First-principles data

According to a hydrogen-like model (on r2SCAN+rVV10's band mass), an interstitial Ca atom (Ca_i) in sulphotsumoite (Bi3Te2S) (remark: a hydrogen-like estimate) has a defect's donor level, below the conduction-band bottom of 0.00 eV and a defect's deepest level, from the nearer band edge of 0.00 eV.

According to r²SCAN, Cu15Te8 (space group P3m1) has a net magnetic moment of 0.00 μB/atom.

At the r2SCAN+DMFT at 600 K with a fixed double counting, paramagnetic, from the conductivity under 0.5 eV level, MoSi2-type FeAl2 (double counting: fixed, kelvin: 600, wavelength: 633) shows a plasma energy of the conductivity under 0.5 eV by DMFT of 0.86 eV.

At the r2SCAN+D4 level, the (021) surface of AgHgBr3 (space group C2/m) (remark: perhaps lowered by a distortion) shows a surface energy of 0.15 J/m2.

According to RPA on RPBE's orbitals, for r2SCAN's lowest face, SrZn3Ga (space group I4mm) has a surface energy by the RPA of 0.93 J/m².

According to rev-vdW-DF2, BiGa8Ge3Br32 (space group C2/m) has a computed band gap of 0.48 eV.

According to r²SCAN, the (231) surface of CrAu4 (space group I4/m) has a surface energy of 1.13 J/m2.

According to HSE06, as a correction to r2SCAN+U, the (001) surface of nickel(II) tellurite (NiTeO3) (space group Pnma) has an electron affinity by HSE06 of 2.38 eV and an ionisation energy by HSE06 of 6.19 eV.

At the r²SCAN level, L10 NiPt (no spin) shows a volume of 12.9 Å³/atom.

At the r²SCAN level, the (120) surface of HfZrN (space group Pmn21) shows a surface energy of 2.48 J/m2.

At the r²SCAN level, LiRuIn2 (space group Fm-3m) shows a net magnetic moment of 0.00 μB/atom.

According to r2SCAN+rVV10, Ag2HgGeTeSe3 (space group Cm) has a density of 6.53 g/cm³, an energy above competing phases of 30 meV/atom and a cohesive energy of 2.90 eV/atom.